m-HfO2 (100) slab in vacuum (P21/c, 6 cation layers), with 1 × (O replaced by NH) on each face per 27 Å² cell by r²SCAN+rVV10 (remark: not checked against measurements) => mean cation Bader charge in cation layer 1 (counted from the surface, mean of both faces) 2.51 e, mean cation Bader charge in cation layer 2 (counted from the surface, mean of both faces) 2.60 e, mean cation Bader charge in cation layer 3 (counted from the surface, mean of both faces) 2.65 e
formation of IrF5 and SiCl3F from IrF6 and SiCl3 via gas-phase abstraction by PW6B95-D3(BJ)//ωB97X-D3(BJ) (remark: the same calculation in ωB97M-V missed its lab check on transition metals' reaction enthalpies; a ground state's spin is unsure; strong spin-orbit coupling is left out) => reaction enthalpy at 298 K -313.4 kJ/mol
Nb (Im-3m), free-standing 0.7 nm thick (110) film, 3 atomic layers by PBEsol on rescaled r²SCAN geometries => density of states at the Fermi level 1.26 states/(eV atom)
m-Hf0.5Zr0.5O2 (-101) slab in vacuum (P21/c, 8 cation layers), Hf and Zr in alternate planes, at -3% biaxial strain, bare by r²SCAN+rVV10 (remark: the same calculation in HSE06 missed its lab check; the k-mesh can miss a band edge) => ionisation energy (from the bulk band edge, mean of both faces) 6.87 eV
hydroxylated monoclinic ZrO2(-111), with 4.5 bridging OH per nm², full inhibitor layer of trimethoxy(propyl)silane (bound by Si(nPr)(OMe)3 + H* → SiC5H13O2* + CH4O), 1.33 nm² cell, 2.3 molecules per nm² by r²SCAN+rVV10 (remark: sensitive to the site) => diameter of the widest opening once the most weakly held molecule is removed 5.6 Å, fraction of the surface covered by the molecules' van der Waals spheres 0.91, diameter of the widest opening 1.0 Å, mean height of the molecules' top atoms above the surface 5.3 Å
α-cristobalite SiO2(101) terminated by 4.9 non-geminal single silanol groups per nm², reaction O-SiMe2(NMe2)* + OH → O-SiMe2(NMeCH2)* + H2O (hydrogen abstraction by a radical; following O-H* + SiMe2(NMe2)2 → O-SiMe2(NMe2)* + HNMe2; the grafted Si is bonded to one O of the surface), 1.63 nm² cell by rev-vdW-DF2//r²SCAN+rVV10 (remark: not checked against measurements) => reaction energy (from the separated reactants to the separated products) -1.17 eV, reaction energy (from the separated reactants to the adsorbed products, before desorption) -1.43 eV, desorption energy of the gaseous product 0.26 eV
clean C54-TiSi2(001), S atom (in F3S; bonded to 3 F, and to Si of the surface) of reacted SF6 (split into F3S (on Si) and 3 × F (on Ti)), coverage 0.64 per nm² by PBEsol ΔSCF on r²SCAN+rVV10 geometries (remark: its lab check passed, but had no case like this; the thin slab distorts; the surface is metastable, as it has a lower form; other products may be lower) => core-level S 2p3/2 binding energy (from the Fermi level, calibrated to one measured line) 166.38 eV
an isolated pair of neutral Ge and I atoms, lowest electronic state found, head-on collision, by centre-of-mass energy by scalar-relativistic Hartree-Fock (remark: not checked against measurements) => distance of closest approach (at 1 eV) 2.028 Å, distance of closest approach (at 3 eV) 1.923 Å, distance of closest approach (at 10 eV) 1.719 Å, distance of closest approach (at 30 eV) 1.467 Å, distance of closest approach (at 100 eV) 1.159 Å, distance of closest approach (at 300 eV) 0.908 Å